Calculated properties

Crystal, Space group, measured, Functional, Result
Al(SO4)F, I212121, -, r²SCAN, crystallographic density D_x 3.02 g/cm3; cohesion energy 4.90 eV/atom
LiNbO3-type ZnTiO3, R3c, ZnTiO3 (R-3): density 5.16 g/cm³, GGA-PBE, crystallographic density D_x 5.05 g/cm3; E_hull (compound itself excluded from the hull) 57 meV atom⁻¹; cohesion energy 5.50 eV/atom
HgB2O3F2, C2, -, r2SCAN+rVV10, crystallographic density D_x 6.03 g/cm3; E_hull (compound itself excluded from the hull) -37 meV atom⁻¹; cohesion energy 5.24 eV/atom
Hf4ZrO10, R-3m, -, r²SCAN, crystallographic density D_x 9.87 g/cm3; E_hull (compound itself excluded from the hull) 76 meV atom⁻¹; cohesion energy 7.68 eV/atom
MnTiF7, Imma, -, r2SCAN+U, crystallographic density D_x 3.01 g/cm3; E_hull (compound itself excluded from the hull) 69 meV atom⁻¹
B2O3, I213, "B2O3 (amorphous, vitreous): density 1.844 g/cm³ (298 K); B2O3 (phase not stated): cohesive energy 3145.7 kJ/mol (298 K, standard enthalpy of atomisation)", GGA-PBE, crystallographic density D_x 1.41 g/cm3; cohesion energy 6.74 eV/atom
K2ReF6 (potassium hexafluororhenate(IV)), P-3m1, -, r2SCAN+rVV10, crystallographic density D_x 4.84 g/cm3; E_hull (compound itself excluded from the hull) -71 meV atom⁻¹; cohesion energy 4.49 eV/atom
ZrTaNbB4, Imm2, -, GGA-PBE, crystallographic density D_x 8.88 g/cm3; E_hull (compound itself excluded from the hull) 20 meV atom⁻¹; cohesion energy 7.50 eV/atom; total density of states (TDOS) at E_F 0.15 per eV per atom
MoAl5B2C2, P3m1, -, r²SCAN, crystallographic density D_x 3.75 g/cm3; E_hull (compound itself excluded from the hull) 162 meV atom⁻¹; cohesion energy 5.24 eV/atom; total density of states (TDOS) at E_F 0.22 per eV per atom
Li2ZrSiO5, P4/nmm, -, r2SCAN+D4, crystallographic density D_x 3.62 g/cm3; E_hull (compound itself excluded from the hull) 61 meV atom⁻¹
Cs2NaMoCl6 double perovskite, Fm-3m, -, r2SCAN+rVV10, crystallographic density D_x 3.59 g/cm3; cohesion energy 3.62 eV/atom
NaNb3O6, P6322, -, r²SCAN, crystallographic density D_x 4.87 g/cm3; E_hull (compound itself excluded from the hull) 150 meV atom⁻¹; cohesion energy 6.30 eV/atom
Ba3Al5, P63/mmc, -, r²SCAN, crystallographic density D_x 3.87 g/cm3; E_hull (compound itself excluded from the hull) 4 meV atom⁻¹; cohesion energy 3.30 eV/atom; total density of states (TDOS) at E_F 0.42 per eV per atom
SBr2, P31, -, r2SCAN+D4, crystallographic density D_x 3.29 g/cm3; E_hull (compound itself excluded from the hull) 132 meV atom⁻¹
rock salt silicon carbide, -, "SiC (phase not stated): density 3.21 g/cm³ (platelets); SiC (β (cubic), F-43m): cohesive energy 6.34 eV per atom", r²SCAN, crystallographic density D_x 4.08 g/cm3; E_hull (compound itself excluded from the hull) 825 meV atom⁻¹; cohesion energy 5.62 eV/atom; total density of states (TDOS) at E_F 0.12 per eV per atom
Ta2CN, R3m, -, r²SCAN, crystallographic density D_x 14.63 g/cm3; E_hull (compound itself excluded from the hull) 129 meV atom⁻¹; cohesion energy 7.97 eV/atom; total density of states (TDOS) at E_F 0.40 per eV per atom
NaTiCl5, P1, -, r2SCAN+U, crystallographic density D_x 1.91 g/cm3; E_hull (compound itself excluded from the hull) 27 meV atom⁻¹
NaMnF4, P2/c, -, r2SCAN+U+rVV10, crystallographic density D_x 3.41 g/cm3; E_hull (compound itself excluded from the hull) 15 meV atom⁻¹
RbFe(SO4)2, C2/m, -, r2SCAN+U, crystallographic density D_x 2.98 g/cm3
NaAuO2, C2/m, -, r2SCAN+rVV10, crystallographic density D_x 8.03 g/cm3; E_hull (compound itself excluded from the hull) 10 meV atom⁻¹; cohesion energy 3.58 eV/atom
CaRu2SiAs, I4mm, -, r2SCAN+rVV10, crystallographic density D_x 6.69 g/cm3; E_hull (compound itself excluded from the hull) 20 meV atom⁻¹; cohesion energy 5.48 eV/atom; total density of states (TDOS) at E_F 0.55 per eV per atom
Cs4AgCl5, C2, -, r2SCAN+rVV10, crystallographic density D_x 4.24 g/cm3; cohesion energy 3.28 eV/atom
Fe2ScO4, Imma, -, GGA-PBE, crystallographic density D_x 4.65 g/cm3; E_hull (compound itself excluded from the hull) 69 meV atom⁻¹; cohesion energy 5.76 eV/atom; total density of states (TDOS) at E_F 0.84 per eV per atom
CoF3, Imma, "CoF3 (R-3c): cohesive energy 3.77 eV per atom (heats of formation); CoF3 (hexagonal, R-3c): density 3.88 g/cm³", r2SCAN+rVV10, crystallographic density D_x 3.17 g/cm3; E_hull (compound itself excluded from the hull) 48 meV atom⁻¹; cohesion energy 4.05 eV/atom